- Ba2InPb in Amm2: r2SCAN+rVV10 crystal density 6.07 g/cm^3, decomposition energy ΔE<sub>d</sub> (compound minus competing phases) 40 meV per atom, cohesive energy per atom 3.24 eV atom⁻¹, DOS(E<sub>F</sub>) 0.48 per eV per atom